With HSE06 on r2SCAN geometries, we obtain for an O atom (bonded to 1 In and 2 Ga; 3.77 Å from the defect) at an O vacancy (charge +2; the missing O was bonded to 2 Ga and 1 Zn; nearest metals Ga at 2.1 Å, Ga at 2.7 Å, Zn at 2.7 Å, Ga at 3.4 Å and Zn at 3.9 Å) in amorphous InGaZnO4 (cooled at 270 K/ps) (remark: such values missed their lab check; a learned potential made the glass) a quadrupole coupling C_Q of ¹⁷O of 5.87 MHz.